clean Si(001)-2×1, reaction SiH2Cl2(g) → SiHCl2* + H* (dissociative adsorption; SiHCl2 goes to the Si atom and H to the Ga atom) at the two atoms of one dimer (bare Si and bare Ga), 2.36 nm² cell
functional: transition-state theory on HSE06-D3(BJ)//r2SCAN+rVV10
remark: r2SCAN+rVV10 missed its lab check on barriers
log10 of the rate coefficient in s⁻¹ for crossing the barrier out of the adsorbed state at 800 °C: 8.3
log10 of the rate coefficient in s⁻¹ for crossing the barrier out of the adsorbed state at 1000 °C: 8.9

clean Si(001)-2×1, strained by −3.0% in its plane, reaction SiH4(g) → SiH3* + H* (dissociative adsorption) at the two atoms of one dimer (bare Si and bare Si), 2.22 nm² cell
functional: transition-state theory on r2SCAN+rVV10
remark: this method missed its lab check on barriers
log10 of the rate coefficient in s⁻¹ for crossing the barrier out of the adsorbed state at 800 °C: 10.6
log10 of the rate coefficient in s⁻¹ for crossing the barrier out of the adsorbed state at 1000 °C: 10.9

otherwise H-covered Si(111), reaction Br* + H* → HBr(g) (recombinative desorption) at two neighbouring top atoms (Ge-Br and Ge-H), 1.15 nm² cell
functional: transition-state theory on r2SCAN+rVV10
remark: this method missed its lab check on barriers; the products lie above the transition state
decadic logarithm of the kinetic constant for passing over the barrier, k in s⁻¹, at 400 °C: -4.1
decadic logarithm of the kinetic constant for passing over the barrier, k in s⁻¹, at 600 °C: 0.0
decadic logarithm of the kinetic constant for passing over the barrier, k in s⁻¹, at 800 °C: 2.5
decadic logarithm of the kinetic constant for passing over the barrier, k in s⁻¹, at 1000 °C: 4.3

α-cristobalite SiO2(101) surface with a coverage of 4.9 F/nm², etch step (*O)3SiF + HF(g) + HF(g) → (*O)2SiF2 + *OH + HF(g) (HF breaking the Si-O back bond, with a second HF as the proton's relay), 1.63 nm² supercell
functional: transition-state theory on rev-vdW-DF2//r2SCAN+rVV10
remark: r2SCAN+rVV10 missed its lab check on barriers
common logarithm of the rate coefficient in s⁻¹ for crossing the barrier from the adsorbed state at 25 °C: -2.1
common logarithm of the rate coefficient in s⁻¹ for crossing the barrier from the adsorbed state at 250 °C: 3.5
common logarithm of the rate coefficient in s⁻¹ for crossing the barrier from the adsorbed state at 600 °C: 6.3

clean (001)-oriented slab of monoclinic HfO2, etch step *OH + *OH → *O + H2O(g) (H2O forming from OH and a neighbouring OH; once the site has reacted with 2 HBr), surface unit cell of 1.06 nm²
functional: transition-state theory on r2SCAN+rVV10
remark: not checked against measurements; the initial surface may have a lower form; the products lie above the transition state; the surface is metastable, as it has a lower form
decimal logarithm of the rate constant for surmounting the barrier (s⁻¹) at T = 25 °C: -9.4
decimal logarithm of the rate constant for surmounting the barrier (s⁻¹) at T = 250 °C: 0.2
decimal logarithm of the rate constant for surmounting the barrier (s⁻¹) at T = 600 °C: 5.3

clean Si(001)-(2×1) surface, εxx = εyy = −1.5%, reaction Sn (adatom) + Si (top layer) → Sn (top layer) + Si (adatom) (an adatom's exchange into the top layer), surface cell area 2.29 nm²
functional: transition-state theory on RPBE//r2SCAN+rVV10
remark: not checked against measurements; a bare dimer is flat rather than buckled in some state; a spin crossing wasn't calculated; its electronic state is in doubt
log10 of the rate constant in s⁻¹ from an intermediate at 400 °C: 5.0
log10 of the rate constant in s⁻¹ from an intermediate at 600 °C: 6.8
log10 of the rate constant in s⁻¹ from an intermediate at 800 °C: 8.0
log10 of the rate constant in s⁻¹ from an intermediate at 1000 °C: 8.8

β-Si3N4 (0001) surface with NH2 and NH densities of 6.0 and 6.0 nm⁻², respectively, reaction N-Hf(NH2)2(NEtMe)* + NH3 → N-Hf(NH2)3* + HNEtMe (co-reactant's ligand exchange; following N-H* + Hf(NEtMe)4 → N-Hf(NEtMe)3* + HNEtMe and then N-Hf(NEtMe)3* + NH3 → N-Hf(NH2)(NEtMe)2* + HNEtMe and then N-Hf(NH2)(NEtMe)2* + NH3 → N-Hf(NH2)2(NEtMe)* + HNEtMe; the grafted Hf is bonded to one NH and one NH2 of the surface), surface cell area 1.50 nm²
functional: transition-state theory on rev-vdW-DF2//r2SCAN+rVV10
remark: r2SCAN+rVV10 missed its lab check on barriers
log10 of the rate coefficient in s⁻¹ for crossing the barrier out of the adsorbed state at 300 °C: 6.7
log10 of the rate coefficient in s⁻¹ for crossing the barrier out of the adsorbed state at 400 °C: 7.6

stepped 4H-SiC(000-1) surface with bilayer steps, H-terminated except at the reaction site, reaction Cl* + H* → HCl(g) (recombinative desorption) at an atom of a step's edge and a top atom bonded to it (Si-Cl and C-H), surface cell area 2.62 nm²
functional: transition-state theory on rev-vdW-DF2//r2SCAN+rVV10
remark: r2SCAN+rVV10 missed its lab check on barriers; the products lie above the transition state; the saddle may be that of another motion
decadic logarithm of the kinetic constant for passing over the barrier, k in s⁻¹, at 1100 °C: 2.7
decadic logarithm of the kinetic constant for passing over the barrier, k in s⁻¹, at 1350 °C: 4.6
decadic logarithm of the kinetic constant for passing over the barrier, k in s⁻¹, at 1600 °C: 6.1

Ta(110) + 3.3 Cl nm⁻² (terrace), etch step *TaCl3 + *Cl → TaCl4(g) (the Ta is an adatom, and takes Cl from the terrace), surface unit cell of 1.23 nm²
functional: transition-state theory on RPBE//r2SCAN+rVV10
remark: not checked against measurements; a structure isn't fully relaxed; its electronic state is in doubt; the products lie above the transition state
decimal logarithm of the rate constant for surmounting the barrier (s⁻¹) at T = 25 °C: 0.5
decimal logarithm of the rate constant for surmounting the barrier (s⁻¹) at T = 250 °C: 5.9
decimal logarithm of the rate constant for surmounting the barrier (s⁻¹) at T = 600 °C: 8.8